DFT results

1. dried a-SiO2 with strained, exposed Si sites and 1.4 free OH/nm², reaction SiH3Me → SiCH5* + H* (SiH3Me = methylsilane), 1.45 nm² slab cell, gas phase at 10 Pa: transition-state theory on optB88-vdW//r2SCAN+rVV10 (remark: r2SCAN+rVV10 missed its lab check on sticking probabilities; one patch of a glass that a learned potential made; the slab has a lower form; with estimated vibrations) base-10 logarithm of the unimolecular rate constant from the adsorbed state in s⁻¹ at 250 °C 6.7